## HgZn4STe4 (space group F222)
r²SCAN results
median optical excitation energy: 4.618 eV

## cubic SrFeO₃, Ge_Fe, doped with 25% germanium
PBEsol+DMFT results
maximum long-time d-shell magnetic moment in the paramagnetic phase: 3.750 μ_B
largest unscreened (instantaneous) d-shell local moment: 3.911 μ_B

## CsAgCl2 (space group P4/nmm), (100) surface, 12.4 Å film
PBEsol results
valence band maximum below the vacuum level: 5.20 eV

## GaAl₅ (space group P3̄m1), Pb_Ga, 1-in-4 replacement
r²SCAN results
electronic density of states near the Fermi level (within about 0.4 eV): 0.396 states/eV per atom